First-principles data

When one impact of a neutral 25 eV Ar atom on adsorbate-free monoclinic HfO2(-111) (incident 55° off normal, on a line 1.80 Å from Hf 1.2 Å below the top and 1.58 Å from O 0.4 Å below the top, slab at 0 K) is calculated with DFT-r2SCAN (remark: not checked against measurements; one trajectory, not a mean), the reaction energy for initial slab + free projectile → relaxed slab + outgoing species at rest is 1.41 eV. We ran r²SCAN+rVV10 on r²SCAN geometries on one impact of a neutral 25 eV Ar atom on Si(100)-(2×1), with one H on each dimer atom, after adding 5.1 HCl per nm² (vertical incidence, aimed 0.1 Å from the highest Si, line passing 1.65 Å from an Cl at z = +1.1 Å and 0.10 Å from an Si at z = 0 (z up from the top), slab 0 K) (remark: not checked against measurements; one trajectory, not a mean) and found that its reaction energy for initial slab + free projectile → relaxed slab + outgoing species at rest is 5.82 eV.